When rhombohedral KAg2PCl6 (space group R3) is calculated with r²SCAN+D3(BJ), the effective mass of electrons is 2.30 m₀. When tetragonal CaAl2Te4 (space group I422) is calculated with MS2, the effective mass of electrons is 0.29 m₀. We ran DFT (r2SCAN) on orthorhombic Cs2K2HfSe4 (space group C222) and found that its effective mass of electrons is 0.52 m₀. When rhombohedral S (space group R-3) (at 1 GPa) is calculated with r²SCAN+D3(BJ) (remark: doubtful), the effective mass of electrons is 0.83 m₀. When triclinic C4H8N2O2Se (space group P-1) (+3% uniaxial strain along [010], other dimensions held) is calculated with HSE06+D3 (remark: doubtful: the differences between the cells may be largely numerical noise or rounding), the effective mass of electrons is 3.33 m₀. When C8H18N4O6 (space group P21/c) is calculated with HSE06+D3(BJ), the effective mass of electrons is 4.44 m₀. We ran DFT-PBEsol on monoclinic Cd5BeS3Te3 (space group Cm) and found that its effective mass of electrons is 0.11 m₀. We ran SOGGA on rhombohedral BaSnScNbO6 (space group R3m) and found that its effective mass of electrons is 0.92 m₀. We ran WC on PbTe (space group P63mc) (on the lattice of HgTe) (remark: doubtful: the gap is so narrow that the bands may be inverted) and found that its effective mass of electrons is 0.44 m₀. In the lab, unstrained PbTe (halite, Fm-3m) shows an electron mass of 0.21 m_e (density-of-states). When tetragonal MgTiN2 (space group I-42d) is calculated with MS1, the effective mass of electrons is 0.85 m₀. We ran rVV10 on monoclinic C5H13O3P (space group P2_1/c) (at 1 GPa) (remark: doubtful: the cell isn't fully relaxed) and found that its effective mass of electrons is 0.65 m₀. We ran r²SCAN+D3(BJ) on trigonal MgGa2SnO6 (space group P-3m1) and found that its effective mass of electrons is 0.31 m₀. When trigonal NaInHfF6 (space group P312) (+3% biaxial strain in the (10-10) plane, other dimensions held) is calculated with AK13 (remark: doubtful), the effective mass of electrons is 2.58 m₀. We ran v2-sregTM on Cd3AsCl2Br (space group Pm) and found that its effective mass of electrons is 0.19 m₀. We ran SCAN on wakefieldite (YVO4) (+1% biaxial strain in the (100) plane) and found that its effective mass of electrons is 1.16 m₀. We ran MGGAC on trigonal Hf2ZrS4Se2 (space group P-3m1) and found that its effective mass of electrons is 0.54 m₀. When trigonal Na3Cl2Br (space group P-3m1) is calculated with PBEsol+D3, the effective mass of electrons is 0.36 m₀. We ran DFT (r2SCAN) on triclinic Cs2Cu2HfSe4 (space group P1) and found that its effective mass of electrons is 1.34 m₀. When MgSc2S4 (space group R-3m) (+5.4% shear strain between [11-20] and [1-100]) is calculated with r²SCAN+D3(BJ), the effective mass of electrons is 1.46 m₀. When monoclinic C10H8N2S2 (space group P2_1/c) (at 6 GPa) is calculated with r²SCAN+rVV10 (remark: doubtful), the effective mass of electrons is 0.89 m₀. We ran DFT-PBEsol on tetragonal BeCd4S5 (space group I-4) (+2.25% biaxial strain in the (001) plane) and found that its effective mass of electrons is 0.16 m₀. We ran DFT (r2SCAN) on trigonal SrRuFeO6 (space group P-31c) and found that its effective mass of electrons is 2.92 m₀. When tetragonal Na2TlSbO4 (space group I-42m) is calculated with BLYP, the effective mass of electrons is 0.86 m₀. We ran DFT (r2SCAN) on triclinic RbLiH2Br2Cl2 (space group P1) and found that its effective mass of electrons is 0.45 m₀.